DFT results

Crystal	Space group	System	Functional	Remark	Result	observed
pseudobrookite-type TiSc2O5	-	+2.4% equibiaxial strain in (001)	DFT-r2SCAN	doubtful: two programs disagree under PBEsol	average electron effective mass 6.70 m_e	-
NiPt4RuSi4	Amm2, orthorhombic	-	PET-OMat-S (machine-learned potential)	-	bulk modulus B_0 190 GPa	-
Au3CuNi8	P-6m2, hexagonal	-	DFT-PBEsol	doubtful	magnetization M 0.3 μ_B/atom	-
AlZnCo2Rh2Ti2	P-4m2, tetragonal	-	DFT-r2SCAN	-	lattice parameter a 4.188 Å; cell parameter along the c axis 5.924 Å; ρ_calc 8.178 g/cm³; average nearest-neighbor distance 2.558 Å	-
ZnLaSi2	P2_1/m, monoclinic	+0.75% strain applied along the [100] axis	DFT-PBEsol	-	V/N 19 A^3/atom	-
tungsten(VI) chloride (WCl6)	R-3, rhombohedral	-	N12-SX	-	calculated min. direct gap 2.971 eV	-
Pt4YCa3	I4/mmm, tetragonal	+1.5% strain applied along the [001] axis	DFT-r2SCAN	-	lattice parameter a 4.886 Å; cell parameter along the c axis 14.09 Å; ρ_calc 9.771 g/cm³; average nearest-neighbor distance 2.985 Å; shortest Ca–neighbor distance in the first coordination shell 2.970 Å; maximum first-shell Ca–neighbour separation r_max 3.561 Å	-
Ga4ScY3O12	Pm, monoclinic	-	DFT-HSE06	-	V/N 11 A^3/atom	-
double perovskite UMgBa2O6	-	-	r²SCANh	-	calculated min. direct gap 3.333 eV	-
vanadium(II) oxide (VO)	P6_3mc, hexagonal	-	RPA@r²SCAN	-	formation energy per atom -1.7 eV per atom	VO (Fm-3m): formation enthalpy = -100 kcal/mol (298 K)
Ga4Rh6NbTi	Cmmm, orthorhombic	-	DFT-HSE06	-	DOS near E_F (about ±0.4 eV) 0.320 states/eV per atom	-
Nb2Mo2S5Se3	P3m1	at 3 GPa	rev-vdW-DF2	-	V/N 18 A^3/atom	-